According to r²SCAN, Ge5As4 (P21/m) has a net magnetic moment of 0.00 μB/atom.

According to r²SCAN+rVV10, Ca3MgCdSb2Te2 (R3m) has a net magnetic moment of 0.00 μB/atom.

At the r²SCANh level, Li3SiS (R-3m) shows a net magnetic moment of 0.00 μB/atom.

At the r²SCAN+rVV10 level, PdTiF8 (C2) shows a net magnetic moment of 0.00 μB/atom.

At the r²SCAN level, Ti13O15 (Pm-3n) shows a net magnetic moment of 0.00 μB/atom.

According to r²SCAN+rVV10, K4Ta5W10N20 (Amm2) has a net magnetic moment of 0.00 μB/atom.

According to r²SCAN, In2GaN3 (Cmc2_1) has a net magnetic moment of 0.00 μB/atom.

At the r²SCAN level, Ni2GaGeSi2 (R3m) shows a net magnetic moment of 0.00 μB/atom.

At the r²SCAN+U level, Ag4MoO5 (I-4) shows a net magnetic moment of 0.00 μB/atom.

At the r²SCAN level, Zr4O (R-3m) (remark: the magnetic order is undecided) shows a net magnetic moment of 0.09 μB/atom.

At the r²SCAN level, KGaAl2Te4 (C2/c) shows a net magnetic moment of 0.00 μB/atom.

According to r²SCAN, Ta2RuAu (Fm-3m) (remark: the magnetic order is undecided) has a net magnetic moment of 0.00 μB/atom.

At the r²SCAN level, Hf2B2O7 (P41212) shows a net magnetic moment of 0.00 μB/atom.

At the r²SCAN level, Au2CuAl (Fm-3m) shows a net magnetic moment of 0.00 μB/atom.

At the r²SCAN level, Ni4Ga3Ge4 (R-3m) shows a net magnetic moment of 0.00 μB/atom.

At the r²SCAN level, CaNb3O6 (Immm) shows a net magnetic moment of 0.00 μB/atom.

According to r²SCAN+rVV10, Ti14V8SiCH3Se42 (P3) (remark: the magnetic order is undecided) has a net magnetic moment of 0.17 μB/atom.

At the r²SCAN level, LiPt2Cu3 (Pmmm) shows a net magnetic moment of 0.00 μB/atom.

According to r²SCAN+rVV10, Sr2In2Ta3O10 (I4/mmm) has a net magnetic moment of 0.00 μB/atom.

At the r²SCAN level, Li2Mo2Se3 (P-1) shows a net magnetic moment of 0.00 μB/atom.

According to r²SCAN, La2Ag2Sn3 (Cmcm) has a net magnetic moment of 0.00 μB/atom.

According to r²SCAN+rVV10, Mg7Hg6MoTe13I (R3) has a net magnetic moment of 0.00 μB/atom.

At the r²SCAN level, RuIrSiP (Pmn2_1) shows a net magnetic moment of 0.00 μB/atom.

At the r²SCAN level, NaGeP (P63mc) shows a net magnetic moment of 0.00 μB/atom.